Computed values

When DyLaO2Cl2 (P4/nmm, No. 129) (gap: HSE06, wavelength: 420, thickness: 500) is calculated with r2SCAN+rVV10 with independent particles and HSE06's gap, at 420 nm (remark: 4f levels left out), the refractive index at 420 nm, if that lies below the direct gap is 2.04 and the birefringence at 420 nm, if that lies below the direct gap is 0.030.